First-principles data

crystal	system	theory	smallest-magnitude principal component of the carbon-13 HFC tensor [MHz]	middle principal component of the carbon-13 HFC tensor (ordered by magnitude) [MHz]	A(¹³C) principal value (largest in magnitude) [MHz]	core-polarization correction to the ¹³C Fermi-contact hyperfine coupling [MHz]
4H-SiC	iridium substitutional on silicon (IrSi), 4H polytype, charge -2, spin 3/2, on the hexagonal site of Si, about C3v symmetry, nucleus: C with 4 Si at 1.88 to 1.90 Å, 4.77 Å from the atom with the most spin, mean of 3 alike	HSE	5.93	5.97	8.06	-0.52